Calculations on the (100) surface of V3Cu [Cmmm] (9.2 Å film) with HISS yield a work function of 3.67 eV.
With r²SCAN, we obtain for intermetallic ErGa [Cmcm] a volume of 23.2 Å³/atom.
Calculations on the zirconium tantalum carbide Zr4Ta2C5 [C2/m] with GGA-PBEsol yield a volume of 13.1 Å³/atom.
With HSE, we obtain for Te substituting for Br in Cs2NiBrCl5 [I4mm] (1 in 4) a net spin moment of the cell of 3 μB and a largest spin moment on one atom of 0.964 μB.
Calculations on a neutral S-on-Se antisite (next to 4 Zn) in HgZn5S4Se2 [P1] (24-atom cell, from the pure elements) with GGA-PBEsol yield a formation energy of -0.22 eV.
Calculations on aluminum incorporated on the boron sublattice (AlB) (site 2 of 2) in NiB4O7 [Cmcm] (1 in every 16 substituted) with r²SCAN yield a theoretical widest gap near the Fermi level of 2.364 eV and a theoretical gap between filled and empty levels of 2.228 eV.
Calculations on V3SiC [Cmcm] with PET-MAD-S 1.6 (machine-learned potential) yield a lowest optical phonon at the zone centre (negative if imaginary) of 179.9 cm⁻¹.
Calculations on palladium incorporated on the iridium sublattice (PdIr) in uranium iridium germanide UIr2Ge2 [I4/mmm] (1 in every 10 substituted) with LDA (remark: not the ground state) yield a density of states within about 0.4 eV of the Fermi level of 1.619 states/eV per atom, a spin polarisation near the Fermi level of 62.17 %, a net spin moment of the cell of 10.7 μB and a largest spin moment on one atom of 1.903 μB.